DFT results

amorphous 55.9HfO2–24.2La2O3–19.9ZrO2 (mol%) by r2SCAN (remark: a learned potential made the glass) => DC dielectric constant 21.1
amorphous 46B2O3–29.2SiO2–24.8MgO (mol%) by r2SCAN (remark: a learned potential made the glass) => DC dielectric constant 4.44
amorphous 29.5Al2O3–41.1HfO2–21.9SiO2–7.5Sc2O3 (mol%) by r2SCAN+rVV10 (remark: a learned potential made the glass) => dens. 5.269 g/cm3, E-modulus 130 GPa, average cation coordination number 5.21, mean bond length 1.939 Å, formation energy per atom (E_form) -3.38 eV/atom
amorphous 67HfO2–33MgO (mol%) by r2SCAN+rVV10 (remark: a learned potential made the glass) => dens. 7.998 g/cm3, E-modulus 145 GPa, average cation coordination number 5.90, mean bond length 2.089 Å, formation energy per atom (E_form) -3.53 eV/atom
amorphous 70.9In2O3–29.1SiO2 (mol%) by r2SCAN with HSE06's shift (remark: a learned potential made the glass) => refractive index at 633 nm 2.011
amorphous 68.5In2O3–16.7Al2O3–14.8WO3 (mol%) by r2SCAN with HSE06's shift (remark: a learned potential made the glass) => computed band gap energy by the Tauc method 3.04 eV, refractive index at 633 nm 2.056
amorphous 88SiO2–12ZrO2 (mol%) by r2SCAN (remark: a learned potential made the glass) => DC dielectric constant 4.52
amorphous 65MgO–35SiO2 (mol%) by r2SCAN (remark: a learned potential made the glass) => computed bandgap with tail states 4.18 eV
amorphous 56ZnO–26MgO–18SiO2 (mol%) by r2SCAN+rVV10 (remark: a learned potential made the glass) => dens. 4.299 g/cm3, E-modulus 92.6 GPa, average cation coordination number 4.30, mean bond length 1.939 Å, formation energy per atom (E_form) -2.23 eV/atom
a-Si0.89B0.06Al0.05O0.873N0.714 by r2SCAN (remark: a learned potential made the glass) => DC dielectric constant 5.78
a-Ge36As29Te35 by r2SCAN with HSE06's shift (remark: a learned potential made the glass; this method failed a lab check: Tauc gap, between like materials) => computed band gap energy by the Tauc method 0.617 eV
a-Ge46Se54 by r2SCAN with HSE06's shift (remark: a learned potential made the glass) => refractive index at 1550 nm 3.216
amorphous In66Ga19Mg8Zn7 oxide by r2SCAN (remark: a learned potential made the glass) => DC dielectric constant 15.5
amorphous Si95Ca5 oxide by r2SCAN+rVV10 (remark: a learned potential made the glass) => dens. 2.338 g/cm3, E-modulus 67.8 GPa, average cation coordination number 4.05, mean bond length 1.669 Å, formation energy per atom (E_form) -2.98 eV/atom
amorphous Sn73Zn27 oxide by r2SCAN+rVV10 (remark: a learned potential made the glass) => dens. 6.396 g/cm3, E-modulus 128 GPa, average cation coordination number 5.48, mean bond length 2.054 Å, formation energy per atom (E_form) -1.72 eV/atom
a-Ge17As14Se69 by r2SCAN with HSE06's shift (remark: a learned potential made the glass) => refractive index at 1550 nm 2.534